First-principles data

r2SCAN+rVV10 run on non-crystalline Al₂O₃ with 7.2 surface OH groups per square nanometer, reaction O-H* + MoCp2H2 → O-MoH2(C5H5)* + CpH (MoCp2H2 = bis(cyclopentadienyl)dihydridomolybdenum) at a full inhibitor layer of (dimethylamino)trimethylsilane (bound by SiMe3(NMe2) + H* → SiC3H9* + C2H7N; 2.7 per nm²), less one molecule per cell,, 1.11 nm² cell (remark: one patch of a glass that a learned potential made; the slab has a lower form) finished: Bader charge of the reacting O atom at the transition state = -1.32 e, Bader charge of the reacting H atom at the transition state = 0.38 e, Bader charge of the reacting Mo atom at the transition state = 1.57 e, Bader charge of the reacting C atom at the transition state = -0.17 e
r2SCAN+rVV10 run on non-crystalline InGaZnO₄ with 6.9 surface OH groups per square nanometer, reaction O-H* + Hf(NMe2)4 → O-Hf(NMe2)3* + HNMe2 (Hf(NMe2)4 = tetrakis(dimethylamido)hafnium) at a full inhibitor layer of (dimethylamino)trimethylsilane (bound by SiMe3(NMe2) + H* → SiC3H9* + C2H7N; 3.4 per nm²), 1.16 nm² cell (remark: a surface atom is drawn up, over an unknown barrier; an unconfirmed saddle; one patch of a glass that a learned potential made; the slab has a lower form) finished: Bader charge of the reacting O atom at the transition state = -1.28 e, Bader charge of the reacting H atom at the transition state = 0.55 e, Bader charge of the reacting Hf atom at the transition state = 2.44 e, Bader charge of the reacting N atom at the transition state = -1.23 e